Simulation summary

cation–anion codoped Pca2₁ ZrO₂ (Al on 3.12% of cation sites, F on 1.56% of anion sites) (zero external stress, random alloy modelled by one Zr₃₁AlO₆₃F SQS) was studied in r²SCAN+rVV10 (remark: not checked against measurements), where its theoretical band-gap energy (counting any defect levels) equals 4.44 eV.
Within optB88-vdW//rev-vdW-DF2, 3C-SiC (F-43m) (remark: on a k-mesh that can miss the band edges) is found to have a theoretical band-gap energy of 1.56 eV. Measurements on it find a band gap of 2.3 eV (β, sphalerite, 298 K).
MgO in the rock-salt structure ((111) epilayer with -2% biaxial strain, sp. gr. R-3m) was studied in HSE06 on r²SCAN+rVV10 geometries (remark: not checked against measurements), where its theoretical band-gap energy equals 6.95 eV.
Within r²SCAN+rVV10, layered hexagonal (held flat) AlN with Y on 16.7% of the cation sites (stress-free, one quasi-random Al40Y8N48 cell) (remark: the same calculation in HSE06 missed its lab check) is found to have a theoretical band-gap energy (counting any defect levels) of 2.55 eV.
Within HSE06 on r²SCAN+rVV10 geometries, polar orthorhombic Hf₀.₅Zr₀.₅O₂ (space group Pca2_1) with 12.5% of the cations replaced by Al and 12.5% by Ta (stress-free, one Hf₁₂Zr₁₂Al₄Ta₄O₆₄ SQS, most favourable unconstrained ferroelectric reversal path identified in a cell of 32 f.u.) (remark: the saddle is unconfirmed) is found to have a theoretical band-gap energy (at the transition state) of 5.47 eV.
polar orthorhombic (Pca21) Hf₀.₅Zr₀.₅O₂ with Gd on 6.25% of the cation sites and compensating vacancies on 1.56% of the O sites ((001) film, -2% biaxial strain, Hf₁₅Zr₁₅Gd₂O₆₃ SQS cell, homogeneous polarization switching via Pbcm with O crossing the cation planes) was studied in HSE06 on r²SCAN+rVV10 geometries (remark: 4f levels left out), where its theoretical band-gap energy (at the transition state) equals 4.85 eV.
wz-AlN with a cation-site Dy concentration of 16.7% (zero external stress, random alloy modelled by one Al₄₀Dy₈N₄₈ SQS) was studied in HSE (remark: this method missed its lab check; 4f levels left out), where its theoretical band-gap energy (counting any defect levels) equals 4.60 eV.
polar orthorhombic (Pca21) ZrO2 with Ge on 6.25% of the cation sites ((111) film at -2% biaxial strain, one quasi-random Zr30Ge2O64 cell, uniform polarization reversal with the polar and spacer layers swapping roles) was studied in HSE06 on r²SCAN+rVV10 geometries, where its theoretical band-gap energy (at the transition state) equals 5.62 eV.
antipolar ZrO₂, orthorhombic, SG 61 (Pbca) (in-plane lattice fixed to the polar phase's (001) plane at -3% biaxial strain, most stable orientation of this phase) was studied in r²SCAN+rVV10 (remark: not checked against measurements), where its theoretical band-gap energy equals 4.32 eV.
Within DD-PBE0 on r²SCAN+rVV10 geometries, the 8-formula-unit anatase TiO₂ cell containing 1 Sc_Ti and 1 Cl_O (lowest in energy of the arrangements tried, cell shape and volume relaxed, space group P1) (remark: not checked against measurements; functionals give different space groups) is found to have a theoretical band-gap energy of 3.65 eV.
antipolar orthorhombic (Pbca) HfO2 with Ti on 6.25% of the cation sites (clamped to the polar phase's (001) plane at +3% biaxial strain, in its own lowest orientation, one quasi-random Hf30Ti2O64 cell) was studied in LDA (remark: not checked against measurements), where its theoretical band-gap energy (counting any defect levels) equals 2.88 eV.
charge-compensated Y/Ga co-doped polar orthorhombic ZrO₂ (Pca2_1) with Y on 3.12% and Ga on 3.12% of cation sites and vacancies on 1.56% of O sites (zero external stress, random alloy modelled by one Zr₃₀YGaO₆₃ SQS) was studied in r²SCAN (remark: not checked against measurements), where its theoretical band-gap energy (counting any defect levels) equals 4.01 eV.